When antimony at the cobalt position in wurtz-kesterite Li$_{2}$CoSnS$_{4}$ (1 out of 4) is calculated with DFT-r2SCAN, the substitution energy is 2.1 eV.